| compound | case | theory | Bader charge of Ru (ground state) [e] | Bader charge of Ru (with the core hole, counting its charge) [e] |
|---|---|---|---|---|
| pristine Ru(0001) | surface Ru atom (bonded to 9 Ru, and to N of the adsorbate; 0.1 Å above the adsorbate-free surface's top heavy atom) beside intact adsorbed SiMe3(NMe2), coverage 0.99 × 10¹⁴ cm⁻² | r2SCAN on r2SCAN+rVV10 geometries | 0.07 | -0.20 |